DFT results

Compound; Symmetry; Functional; Remark; Computed band gap [eV]
V3O4 (vanadium oxide); Fd-3m, cubic; PBE; not the ground state; 0.0